Computed values

Compound & Symmetry & System & Functional & Remark & Photoluminescence linewidth at 0 K for recombination of a valence-band hole with the defect in charge state -2 [eV] \\
\hline
β-Si3N4 & No. 176 & N vacancy, N site with Si coordination number 3 and average bond distance 1.74 Å, supercell moment 0 μB for charge -1, 1 μB for charge -2, metastable atomic arrangement for charge -2 & HISS & such values missed their lab check & 0.64 \\